First-principles data

## reaction 5 Al(C2H5)3(g) + TaF5(g) → Ta(s) + 5 Al(C2H5)2F(g) + 5/2 C2H4(g) + 5/2 C2H6(g)
rev-vdW-DF2 results
remark: this method missed its lab check, putting depositions too far uphill
reaction energy (electronic): -1.47 eV
ΔrG at 200 °C, pi = 1 bar for every gas: -4.27 eV
ΔrG at 300 °C, pi = 1 bar for every gas: -4.84 eV
ΔrG at 400 °C, pi = 1 bar for every gas: -5.38 eV

## the reaction CHC* → C2* + H* on Si-terminated HfSi(210) (axes b < c < a)
harmonic transition-state theory on r2SCAN+rVV10//rev-vdW-DF2 results
remark: the same calculation in rev-vdW-DF2 missed its lab check on barriers
log10(kf/s⁻¹) at 200 °C: 2.7
log10(kf/s⁻¹) at 300 °C: 4.5
log10(kf/s⁻¹) at 400 °C: 5.9
300 °C reverse rate constant per site at unit coverages, log10(k/s⁻¹): 5.7

## surface-bound AlH(CH₃)Br on aluminum-terminated Al₃Ta(110)
detailed balance with unit sticking on r2SCAN+rVV10//rev-vdW-DF2 results
remark: the same calculation in rev-vdW-DF2 missed its lab check on binding energies
desorption rate constant at 200 °C, log10(k/s⁻¹): -5.7
desorption rate constant at 300 °C, log10(k/s⁻¹): -1.6
desorption rate constant at 400 °C, log10(k/s⁻¹): 1.2

## carborundum [P6₃mc, No. 186], O substituting for C at the Si-core basal-plane 30° Shockley partial, 4H polytype, Burgers vector 1/3⟨1-100⟩, line along ⟨11-20⟩, glide plane (0001), core structure: glide set, with its core atoms paired along the line, one defect per 12.3 Å of line
r2SCAN results
remark: this method missed its lab check in Si
segregation energy to the dislocation with EF at VBM + 0.44 eV, sign chosen so that positive means attraction: 0.49 eV
segregation energy to the dislocation with EF at VBM + 2.44 eV, sign chosen so that positive means attraction: 1.71 eV

## amorphous InGaZnO4 with 6.9 OH per nm², C atom (bonded to 3 H and N; one of 8 alike) of intact adsorbed Ti(NMe2)4, coverage 0.86 per nm²
HSE06 ΔSCF on r2SCAN+rVV10 geometries results
remark: its lab check passed, but had no case like this; one small patch, and a learned potential made the glass; the surface is metastable, as it has a lower form
C 1s core-electron binding energy (CEBE) from the adsorbate-free substrate's vacuum level on a scale anchored to one measured line: 290.49 eV

## Ni(dmap)2 adsorbed on Ni/Si-terminated NiSi(111), dmap: 1-dimethylamino-2-propoxide
detailed balance with unit sticking on r2SCAN+rVV10//rev-vdW-DF2 results
remark: the same calculation in rev-vdW-DF2 missed its lab check on binding energies; some starts fell apart, so it may be short-lived
desorption rate constant at 200 °C, log10(k/s⁻¹): -13.0
desorption rate constant at 300 °C, log10(k/s⁻¹): -7.5
desorption rate constant at 400 °C, log10(k/s⁻¹): -3.7

## metal-insulator-metal stack (monoclinic HfO₂(001), TaN(001) electrodes), Ta atom (bonded to 1 O at 2.21 Å, 5 N at 2.22 to 2.32 Å and 1 Ta at 2.78 Å; in the electrode's outer plane) in a stack
r2SCAN ΔSCF results
remark: atoms' shifts narrowly missed their lab check; one small model of the interface; the stack has a lower, rebuilt form
Ta 4f core-level shift relative to the free TaF₅ molecule (solid BE from EF, molecular BE from E_vac): -11.73 eV
Ta 4f binding energy shift relative to the average peak position in the electrode interior: 0.21 eV

## Ge-substituted Ir(100) (one host atom replaced in the top layer)
BEEF-vdW on rescaled rev-vdW-DF2 geometries results
remark: the same calculation in rev-vdW-DF2 missed its lab check on pure metals; the real surface reconstructs, unlike this one
formation energy of substitutional Ge on the Ir site (referenced to the elemental solids): -1.14 eV
E_segr from a like site at 3.8 Å depth to this site (negative if exothermic): -1.65 eV

## Si–Cl bond cleavage in SiCl₂(OH)-Cl by HF₂⁻ in aqueous solution, 3 added explicit waters, c(etchant) = 1 mol/L, along the associative path
ωB97M-V/SMD//B3LYP-D4 results
remark: this method missed its lab check
relative electronic energy of the pre-reactive complex (separated reactants set to zero): -37.7 kJ/mol
electronic energy of TS1 (Si–F bond formation and H transfer) relative to the separated reactants: -31.9 kJ/mol
electronic energy of INT (adduct) relative to infinitely separated reactants: -89.7 kJ/mol
electronic energy of the silicon–chlorine bond cleavage transition state (TS2) referenced to the infinitely separated reactants: -78.9 kJ/mol
electronic energy ΔE of the product complex referenced to the free reactants: -147.6 kJ/mol

## SiC(CH₃)(NCH₃)₂/Co(0001) adsorption system
rev-vdW-DF2 results
remark: this method missed its lab check; some starts fell apart, so it may be short-lived
energy of formation from CH₄(g), NH₃(g), SiH₄(g) and H₂(g): 3.45 eV

## amorphous SiBCN network in which 8% of the atoms are hydrogen (simulation cell Si₂₈B₂₄N₅₄C₈H₁₀), reaction Si-N + NH3 → Si-NH2 + H-N of one molecule with one Si-N bond, at one 1.74 Å bond picked as typical, with the attacked Si bonded to 4 N, and the leaving N to 1 B and 2 Si at angles of 116° and 121° to the bond, before the molecule comes
r2SCAN+rVV10 results
remark: the glass is a bond-switching model
q_Bader(attacked Si): 3.10 e
QTAIM charge of the leaving N atom: -2.31 e

## a free-standing (100) film of 5 cation layers cut from non-polar orthorhombic (Pbcn) HfO2, indexed on a 4.9 × 5.7 × 5.2 Å cell, bare
r2SCAN+rVV10 results
remark: this method missed its lab check
bulk-referenced out-of-plane strain between cation planes 1 and 2 (labeled from the surface, two-face average): -0.7 %
bulk-referenced out-of-plane strain between cation planes 2 and 3 (labeled from the surface, two-face average): 0.1 %

## molybdenum [Im3̄m, No. 229], Mo-site Os at the energy barrier top for 1/2[11̄1] shear on (110)
RPBE on r2SCAN geometries results
remark: not checked against measurements
segregation energy at the site closest to the fault plane (negative = bound): -0.430 eV

## EtSH adsorbed on hydroxylated wurtzite ZnO(0001), with 5.6 bridging OH per nm², molecular adsorption, coverage 0.92 nm⁻²
ωB97M-V//r2SCAN+rVV10 results
remark: not checked against measurements; the slab has an unscreened polarization field; at best metastable, as a reacted form is lower in r2SCAN+rVV10; a bond of the surface opens
adsorbate binding energy Eb (more negative = stronger binding): -0.63 eV

## appearance of Cl⁺ from gaseous WHCl₃ under electron impact (co-products: WHCl₂ + 2 e⁻)
ωB97M-V//ωB97X-D3(BJ) results
remark: not checked against measurements
thermochemical threshold at 0 K: 17.26 eV

## MgO [Fm-3m], Cl migration by the vacancy mechanism, path: the lowest for long-range travel, on O's site, paired with a vacancy of O, charge +3
PBEsol results
remark: an unconfirmed saddle; not checked against measurements
migration barrier Em: 2.05 eV

## oxygen vacancy complexed with chlorine in the vicinity of the interface of amorphous Al₂O₃ with bixbyite-type In₂O₃(001), in the bixbyite In₂O₃ region, d = 7.3 Å from interface 1
r2SCAN results
remark: one site in one model; shallow levels aren't counted
lowest-energy charge state throughout the gap of In₂O₃ (bixbyite): 1 e

## dizirconium silicide [I4/mcm, No. 140], Si self-interstitial (Siᵢ)
r2SCAN results
remark: not checked against measurements
pressure derivative of the migration enthalpy, ∂Hm/∂p, for hops along c: -1.3 Å^3
attempt frequency ν* along the c axis (Vineyard): 7.2 THz
magnitude of the imaginary frequency at the saddle point along c: 3.1 THz

## Al adatom on Al-terminated L12 Al3Lu(110), unreconstructed surface, lowest-energy termination
RPBE results
remark: the same calculation in r2SCAN missed its lab check on pure metals' adatoms; this ideal face wouldn't be stable in equilibrium
diffusion barrier Em along [001]: 0.90 eV
activation energy for migration across [001]: 0.76 eV

## clean TiN(100), reaction Ru(tmm)(CO)3 → Ru(tmm)(CO)2* + CO* (Ru(tmm)(CO)3 = tricarbonyl(trimethylenemethane)ruthenium) at a full inhibitor layer of aniline (bound by aniline → C6H6N* + ½ H2; 4.5 per nm²), less one molecule per cell,, in-plane cell area 1.78 nm², pressure of the gas 10 Pa
transition-state theory on optB88-vdW//r2SCAN+rVV10 results
remark: not checked against measurements; from a constrained structure, not a true saddle; the product can fall back, so it assumes a further step that takes 1 s; with estimated vibrations
log10(r_net / s⁻¹) per site at 150 °C, competing reactions neglected: -13.2
log10(r_net / s⁻¹) per site at 250 °C, competing reactions neglected: -13.3
log10(r_net / s⁻¹) per site at 350 °C, competing reactions neglected: -13.3

## reaction NH₂OH + Si(NH₂)(NHSiH₃)₃ → NH₃ + Si(ONH₂)(NHSiH₃)₃ in aqueous solution, undissociated solutes at 1 mol L⁻¹ in pure water, no explicit solvent molecules
r2SCAN-D4/SMD//B3LYP-D4 results
remark: checked against only a few measurements
change in Gibbs energy on reaction at 25 °C: -42.2 kJ/mol

## freestanding anatase (I41/amd) TiO₂ (100) slab with 8 cation layers, equilibrium in-plane lattice, per-area values based on the as-cut area, adsorbate-free
r2SCAN on r2SCAN+rVV10 geometries results
remark: not checked against measurements
surface energy σ (mean of both faces): 0.78 J m⁻²
absolute value of the vacuum-level discontinuity across the film: 0.00 eV

## gaseous GaH(NH2)2, name: diamidohydridogallium
CCSD(T)//ωB97X-D3(BJ) results
remark: not checked against measurements
AIE: 8.98 eV

## wurtzite-type AlN with lanthanum on 8.33% of the cation sites, filling adjoining basal planes sequentially, supercell of Al₄₄La₄N₄₈, σij = 0 for all components
HSE06 results
piezoelectrically stiffened longitudinal sound velocity along the c axis: 9.63 km/s

## the reaction CHNH* → CH* + NH* on Si/Ti-terminated Ti5Si3(0001)
rev-vdW-DF2 results
remark: not checked against measurements; the program warned about an electronic state
reaction energy with each species adsorbed separately: -1.12 eV

## substitutional F at the O site in a-InGaZnO with In:Ga:Zn = 3:1:2, fourfold-coordinated O site, originally 1.85 Å from Ga, 2.02 and 2.05 Å from two Zn, 2.11 Å from In
HSE06 (relaxed in HSE06) results
remark: a learned potential made the glass; not checked against measurements; one site in one model
reaction energy ΔE for V_O (charge 0) + ½F₂ → filled site (charge +1) with EF at the conduction band minimum (negative if favourable): -3.89 eV
reaction energy ΔE for V_O (charge +2) + ½F₂ → filled site (charge +1) with EF at the conduction band minimum (negative if favourable): -3.42 eV

## amorphous SiO₂ with a surface OH density of 4.1 nm⁻², surface O atom (bonded to H and Si, and to Si of the adsorbate; 0.5 Å below the adsorbate-free surface's top heavy atom) beside intact adsorbed SiH2, coverage 0.69 × 10¹⁴ cm⁻²
HSE06 ΔSCF on r2SCAN+rVV10 geometries results
remark: its lab check passed, but had no case like this; one small patch, and a learned potential made the glass; the surface is metastable, as it has a lower form; at best metastable, as a reacted form is lower
O 1s core-electron binding energy (CEBE) from the adsorbate-free substrate's vacuum level on a scale anchored to one measured line: 540.23 eV
O 1s binding energy shift relative to the substrate peak: 2.06 eV

## (001) CuCl₂ surface, reaction Cu* + Cl* + CH3OH(g) → Cu(OCH3)* + HCl(g) at a top Cu atom (originally bonded to 4 Cl), periodic surface cell, 1.67 nm² in area
HSE06-D3(BJ)//r2SCAN+rVV10 results
remark: not checked against measurements; a lower magnetic state may exist; its electronic state is in doubt
reaction energy of the ligand's uptake: 0.40 eV

## Si₄O₅N₂ on (001) silicon, Si atom (bonded to 1 O at 1.64 Å, 2 N at 1.73 to 1.76 Å and 1 Si at 2.52 Å; 1.4 Å from the defect's centre; 5.0 Å into the amorphous Si4O5N2 from the interface) at an O vacancy (charge 0; 4.8 Å into the amorphous Si4O5N2 from the interface) in a stack
PBEsol ΔSCF on HSE06 geometries results
remark: atoms' shifts narrowly missed their lab check; one small model of the interface; the frozen core made Si's shifts 12% too large in test molecules
ΔEB(Si 2p) relative to the same atom in the defect-free system: -0.61 eV
initial-state part of the defect-induced Si 2p BE shift (same atom, with vs. without the defect): -0.10 eV
screening part of the defect-induced Si 2p core-level shift (same atom, with vs. without the defect): -0.51 eV

## gaseous InH(NMe2), name: (dimethylamido)hydridoindium
ωB97M-V//ωB97X-D3(BJ) results
positive-ion energy change on relaxing from the neutral's geometry: -1.21 eV
energy of the relaxed anion relative to the anion at the neutral geometry: -0.46 eV

## subsurface B interstitial in Rh(111), B: 1.8 at./nm², strongest-binding site ≤ 2.15 Å deep
rev-vdW-DF2 results
remark: this method missed its lab check on pure metals
boron absorption energy (gas reference: BH₃ minus 3/2 H₂, negative for exothermic uptake): -1.55 eV
energy relative to adsorbed B: -0.25 eV

## clean RuAl(110), N atom (bonded to 2 H and N, and to Ru of the surface; one of 2 alike) of intact adsorbed N2H4, coverage 1.00 × 10¹⁴ cm⁻²
RPBE ΔSCF on r2SCAN+rVV10 geometries results
remark: its lab check passed, but had no case like this
N 1s XPS peak position on a Fermi-referenced binding-energy scale calibrated with one measured line: 401.13 eV